A V_Al center in tantalum trialuminide (Al₃Ta) (I4/mmm, tetragonal) (the 4d Al site, D022 structure) was studied in PBEsol + defect scattering theory (remark: not checked against measurements; only the initial slope, as a whole at.% may add far less; may not be converged with the cell's size; spin-orbit coupling would change it), where its direction-averaged residual resistivity per atomic percent in the dilute limit equals 51.7 μΩ cm per at.%.

Within r2SCAN+rVV10, the reaction Si-O + H2 → Si-H + H-O of one molecule with one Si-O bond in P-doped amorphous SiO2 (PSG) with eight Si atoms for every P atom (simulation cell Si₃₂P₄O₇₄) (at one 1.62 Å bond picked as typical, with the attacked Si bonded to 4 O, and the leaving O to 2 Si at an angle of 148° to the bond, at the transition state) (remark: the glass is a bond-switching model) is found to have a QTAIM charge of the attacked Si center of 3.20 e, a Bader charge on the leaving O atom of -1.52 e, a Bader charge q of the attacking H from the incoming molecule of -0.60 e and a QTAIM charge of the transferred H atom of 0.55 e.

Within r2SCAN meta-GGA, a V_La center in hexagonal lanthanum oxide (net spin 0 μB at charge -1 and 1 μB at charge -2, in a metastable form at charge -2) (remark: one charge is never the lowest (negative U); one vibration describes it poorly; such values missed their lab check) is found to have an accepting-mode phonon energy ħΩ for charge state -1, along the -1/-2 configuration coordinate of 58 meV, a Huang–Rhys factor on the q = -2 potential energy surface, starting from the q = -1 structure of 150 and an accepting-mode phonon energy ħΩ for charge state -2, along the -1/-2 configuration coordinate of 21 meV.

Within HSE06 hybrid DFT, W-doped polar orthorhombic (Pca2_1) Hf₀.₅Zr₀.₅O₂ with W on 12.5% of the cation sites and compensating vacancies on 6.25% of the cation sites (stress-free, one quasi-random Zr14Hf12W4O64 cell, single domain, axis 1 the long one and 3 along the polarization as counted from fluorite) (remark: not checked against measurements; the polar phase is strongly distorted; functionals disagree widely) is found to have a piezoelectric coefficient e33 of -1.42 C/m².

The reaction N-H* + HfCpCl3 → N-HfCl3* + CpH (HfCpCl3 = trichloro(cyclopentadienyl)hafnium) on AlN(0001) surface terminated by NH₂ on three quarters of the top Al and by NH₃ on the remaining quarter (1.00 nm² cell, gas at 10 Pa) was studied in transition-state theory on rev-vdW-DF2//r2SCAN+rVV10 (remark: this method missed its lab check on sticking probabilities; the polar slab has an unscreened field; the saddle may be that of another motion; with estimated vibrations), where its log10 of the net rate per site in s⁻¹ at 150 °C, ignoring competing reactions equals -16.1, its log10 of the net rate per site in s⁻¹ at 250 °C, ignoring competing reactions equals -13.6, its log10 of the net rate per site in s⁻¹ at 350 °C, ignoring competing reactions equals -11.9 and its log10 of the net rate per site in s⁻¹ at 450 °C, ignoring competing reactions equals -10.7.

Within r2SCAN meta-GGA, silica (SiO₂) (P3₁21, trigonal) (α-quartz structure, in tension along [2-1-10], other stresses relaxed) (remark: past the peak, where the crystal may have given way; past the first instability in r2SCAN) is found to have a strain energy at 36.9% tensile strain of 608.1 meV per atom.

The reaction Zn (adatom) + In (top layer) → Zn (top layer) + In (adatom) (an adatom's exchange into the top layer) on clean InN(11-20) (1.40 nm² cell) was studied in r2SCAN+rVV10 (remark: not checked against measurements), where its reaction energy equals -0.43 eV.

*CHCHCCHCHC + *O → *CCHCHCCHC + *OH on Ru(101̄1) was studied in RPBE//rev-vdW-DF2, where its activation barrier with respect to the separately adsorbed reactants equals 1.54 eV.

Within scalar-relativistic LDA, an isolated pair of neutral Ag and In atoms (lowest electronic state found, relative to the separate atoms) (remark: not checked against measurements) is found to have a potential energy of interaction with the atoms 0.8 Å apart of 633.3 eV, a potential energy of interaction with the atoms 0.9 Å apart of 397.9 eV, a potential energy of interaction with the atoms 1 Å apart of 256.3 eV, a potential energy of interaction with the atoms 1.1 Å apart of 167.1 eV, a potential energy of interaction with the atoms 1.2 Å apart of 109.1 eV and a potential energy of interaction with the atoms 1.3 Å apart of 70.57 eV.

Within harmonic transition-state theory on RPBE//rev-vdW-DF2, the loss of one H atom from adsorbed SiH₄ to the Rh(111) surface, leaving SiH₃* and H*, at a silicon precoverage of 9.9 atoms per nm² (1.01 nm² cell) is found to have a log10(k_rev/s⁻¹) at 300 °C, per site at unit coverages of 2.2 and a reactive sticking coefficient at 300 °C (log10) of -6.1.

the perovskite phase of LaAlO₃ ((110) film at +2% biaxial strain, space group C2/c) was studied in DFT (PBEsol) (remark: not checked against measurements), where its strain energy relative to the unstrained cell equals 49.5 meV per formula unit and its average in-plane stress σ_avg (> 0 for tension) equals 7.4 GPa.

The reaction Mg* + 2 F* + PMe3(g) → Mg vacancy + MgF2(PMe3)(g) at a top Mg atom (originally bonded to 5 F) on (110) surface of MgF₂ (1.58 nm² cell) was studied in rev-vdW-DF2//r2SCAN+rVV10 (remark: not checked against measurements), where its overall energy of reaction per atom etched equals 4.44 eV.